Compound; System; Theory; Remark; Result
Janus monolayer Sn2SeTe of SnS type with Sn–Se in the top sublayer and Sn–Te in the bottom sublayer; relaxed from a polar initial structure; GGA-PBEsol; not checked against measurements; "armchair-direction cell parameter 4.429 Å; lattice parameter in the zigzag direction 4.349 Å; thickness between the outermost atomic planes 2.92 Å; polar displacement of the metal atoms along the armchair direction 0.182 Å; in-plane component of the 2D polarization 172 pC/m; electrostatic potential difference (top vacuum minus bottom vacuum) 0.011 V"
an SnS-type monolayer of GeTe; relaxed from a polar start; r²SCAN+rVV10; not checked against measurements; "armchair-direction cell parameter 4.426 Å; lattice parameter in the zigzag direction 4.176 Å; thickness between the outermost atomic planes 2.94 Å; polar displacement of the metal atoms along the armchair direction 0.343 Å; in-plane component of the 2D polarization 387 pC/m; effective charge per metal atom averaged over the polar displacement 6.5 e"
SnS-type Janus monolayer SiGeSe2 having Si–Se atoms on the top face and Ge–Se atoms on the bottom face; relaxed from a polar initial structure; DFT-LDA; "not checked against measurements; another form is lower than the polar one"; "armchair-direction cell parameter 4.010 Å; lattice parameter in the zigzag direction 3.851 Å; thickness between the outermost atomic planes 2.56 Å; polar displacement of the metal atoms along the armchair direction 0.270 Å; in-plane component of the 2D polarization 338 pC/m; electrostatic potential difference (top vacuum minus bottom vacuum) -0.320 V"